Simulation summary

[HISS] an O vacancy with added 2 H near the interface of amorphous HfO2 on amorphous In3GaZn2O8, 0.5 Å into the amorphous In3GaZn2O8 from interface 2 (remark: one site in one model; the defect moves or rebonds away from this site; a lower structure may be missing; the passivant doesn't stay bonded at the defect; its depth differs with its charge; not checked against measurements): E_bind(2 H) referenced to free atoms, positive for binding, at E_F = E_V of a-In3GaZn2O8 = 10.51 eV, binding energy of 2 H relative to free atoms (positive = bound), with the Fermi level at midgap of amorphous In3GaZn2O8 = 7.32 eV
[r2SCAN] amorphous InGaZnO_x (In/Ga/Zn molar ratio 1/3/6), H atom (neighbours Ga at 1.77 Å (which has 3 O), Zn at 1.86 Å (3 O), Zn at 2.02 Å (3 O); nearest O at 2.70 and 2.73 Å) at an O vacancy holding one H (charge 0; as H on metal; the missing O was bonded to 1 Ga and 3 Zn; nearest metals Ga at 1.8 Å, Zn at 1.9 Å, Zn at 2.2 Å, Zn at 2.7 Å and Zn at 3.3 Å) (remark: a learned potential made the glass; this form is never the stable one in HSE06): s-projected atomic spin population (PAW sphere) = 0.001 electrons
[PBEsol + Landauer transport] Ag_Ru substitution at the Σ3 (112)[1-10] STGB in CsCl-type RuAl, solute coverage 4.59 atoms/nm² (remark: the same calculation in r2SCAN missed its lab check on pure metals' clean boundaries; the solute hardly binds there; the solute's site lies off the boundary plane; may not be converged): segregation-induced change in GB specific resistance = 0.254 fΩ m², area-normalized resistance = 0.876 fΩ m², mean probability of electron backscattering at the interface = 54.5 %, Landauer conductance per unit cross-sectional area = 0.6223 ×10¹⁵ S/m²
[B2GP-PLYP-D3(BJ)//ωB97X-D3(BJ)] gas-phase electron-impact dissociative ionization e + Y(SiH3)Cl2 → Y(SiH3)Cl⁺ + Cl + 2e (remark: not checked against measurements): E_th (thermochemical, 0 K) = 11.64 eV
[scalar-relativistic PBE0] an isolated pair of neutral Y and Hf atoms, lowest electronic state found, head-on collision, by centre-of-mass energy (remark: not checked against measurements): minimum approach distance at an energy of 300 eV = 0.934 Å, minimum approach distance at an energy of 1000 eV = 0.692 Å, minimum approach distance at an energy of 3000 eV = 0.512 Å
[transition-state theory on r²SCAN+rVV10] Ru/Cu(111) (single Ru adatom, 0.25 ML S) (remark: not checked against measurements; functionals disagree on its spin; the added element's arrangement is assumed; the prefactor is assumed, and may be tenfold off): surface-diffusion hop rate per path, lowest-barrier direction, 25 °C = 180 s⁻¹, surface-diffusion hop rate per path, lowest-barrier direction, 100 °C = 29000 s⁻¹, surface-diffusion hop rate per path, lowest-barrier direction, 250 °C = 1.1e+07 s⁻¹, surface-diffusion hop rate per path, lowest-barrier direction, 400 °C = 3e+08 s⁻¹
[r2SCAN] MoSi2 in I4/mmm, interstitial Ag (remark: not checked against measurements; may not be converged with the cell's size): E_sol(Ag) vs. bulk Ag = 6.69 eV
[HSE06 (partly with r²SCAN force constants) + T-matrix and Boltzmann transport] 3C-SiC in F-43m, Bi on Si's site, charge +1, no free-carrier scattering, 1e20 defects/cm³ (remark: the same calculation in r2SCAN missed its lab check on dopants that give free carriers; the defect's scattering is probably a little low; from a small supercell, whose images affect the defect strongly): average inverse relaxation time for phonon-defect scattering at 2 THz (force-constant change ΔK only) = 0.028 ns⁻¹, average inverse relaxation time for phonon-defect scattering at 3 THz (force-constant change ΔK only) = 0.19 ns⁻¹, average inverse relaxation time for phonon-defect scattering at 4 THz (force-constant change ΔK only) = 0.92 ns⁻¹, average inverse relaxation time for phonon-defect scattering at 6 THz (force-constant change ΔK only) = 11 ns⁻¹, average inverse relaxation time for phonon-defect scattering at 8 THz (force-constant change ΔK only) = 77 ns⁻¹, average inverse relaxation time for phonon-defect scattering at 12 THz (force-constant change ΔK only) = 30 ns⁻¹
[r²SCAN+rVV10//PBE0-D3(BJ)] gas-phase reaction Nb(N(CH3)2)5 → Nb(N(CH3)2)4 + N(CH3)2 (remark: not checked against measurements): enthalpy change for the reaction at 298 K = 218.1 kJ/mol
[TASK on r²SCAN geometries] Te-doped 4H-SiC (P6₃mc, 3.0×10²¹ cm⁻³, 6.25% of C sites substituted), periodic supercell, dopant charge state q = 0, h site next to 4 Si, undoped r2SCAN cell parameters, site point group 3m, SOC not included (remark: not checked against measurements; another form is close in energy, and other methods may prefer it; one dopant per cell can't show mixed charge states): number of itinerant carriers in the host bands per dopant = 0.00
[PBEsol] Ruddlesden-Popper Sr3Ti2O7, (001) film at +2% biaxial strain, space group Cmc21, the ideal Ruddlesden-Popper cell's axes a ≤ b (remark: the same calculation in r2SCAN+rVV10 missed its lab check; functionals give different space groups; the cell is polar, so this may be a frozen ferroelectric's response; r2SCAN+rVV10 missed a lab check of how strain shifts anatase's soft mode): frequency of the a-polarised soft phonon = 89 cm^-1, wavenumber of the soft transverse optical phonon polarised along b = 89 cm^-1, soft-mode frequency along the c axis = 191 cm^-1, ratio of the soft-mode dielectric strength to the ionic permittivity along a = 0.11, soft-mode fraction of the ionic dielectric constant along b = 0.11, proportion of the ionic dielectric response along c arising from the soft phonon = 0.29
[r²SCAN+rVV10] amorphous Al2O3 film surface with an areal OH density of 7.2/nm², full inhibitor layer of (diethylamino)trimethylsilane (bound by SiMe3(NEt2) + H* → SiC3H9* + C4H11N), 1.11 nm² periodic slab, molecular surface concentration 2.7 nm⁻² (remark: one patch of a glass that a learned potential made; the slab has a lower form; this layer may not form): average Si-O distance in the surface bonds = 1.64 Å, Bader charge of the largest adsorbed moiety of a molecule, averaged over the molecules = 0.84 e, Δμ_z of the cell relative to the uninhibited surface, with z along the outward normal and positive meaning positive end outward = -0.02 e Å